DFT results

Crystal & Case & Method & Remark & Transition-state energy (relative to the separated reactants) [eV] & Activation barrier (from the adsorbed state) [eV] \\
\hline
clean (0001) facet of Ru & reaction [C4H7O]* + Hf(MeCp)2Me(OMe) → Me* + [C4H7O]Hf(MeCp)2(OMe)* (Hf(MeCp)2Me(OMe) = methoxo(methyl)bis(methylcyclopentadienyl)hafnium) at a full inhibitor layer of butanal (bound by butanal → C4H7O* + ½ H2; 3.8 per nm²), less one molecule per cell,, 1.57 nm² supercell & optB88-vdW//r2SCAN+rVV10 & not checked against measurements; an unconfirmed saddle & -0.48 & 0.79 \\